| crystal | symmetry | system | functional | calculated E$_g$ [eV] |
|---|---|---|---|---|
| palladium vanadium telluride (PdV$_2$Te$_6$) | C2/m, #12 | 2D slab, 2-layer slab | DFT-LDA | 0.0 |
| intermetallic Rh$_2$CuAl$_3$ (110) | P4/mmm, #123 | 8.3 Å thick film | GGA-PBEsol | 0.0 |